α-cristobalite SiO2(101) surface with 2.4 OSi(CH3)3 and 2.4 OH groups per nm², C atom (in a molecule with no bond to the surface; bonded to H and 2 C; one of 5 alike) of intact adsorbed aniline, coverage 0.61 per nm² by HSE06 ΔSCF on r2SCAN+rVV10 geometries (remark: not checked against measurements; one of several forms of this termination) => core-level C 1s binding-energy shift (relative to C bonded to H and 2 C in gaseous aniline, 1.39 and 1.40 Å from its heavy neighbours) -0.75 eV